Simulation summary

compound & case & theory & remark & a_iso(⁶⁷Zn) [MHz] & ⁶⁷Zn HFC tensor principal value of least magnitude [MHz] & principal ⁶⁷Zn hyperfine coupling constant of intermediate magnitude [MHz] & largest-magnitude ⁶⁷Zn A-tensor principal component [MHz] \\
\hline
InGaZnO4 (amorphous, low density, 5.24 g/cm³) & Zn atom (neighbours O at 1.96, 1.98 and 1.98 Å; nearest metal Zn at 2.94 Å; 1.77 Å from the defect) at an O vacancy (charge +1; the missing O was bonded to 2 Ga and 1 Zn; nearest metals Zn at 1.8 Å, Ga at 1.8 Å, Ga at 2.8 Å, Ga at 3.7 Å and In at 3.9 Å) & r2SCAN meta-GGA & not checked against measurements; a learned potential made the glass; the isotropic part lacks core polarization; this form is never the stable one in HSE06 & 90.0 & 84.0 & 88.0 & 100 \\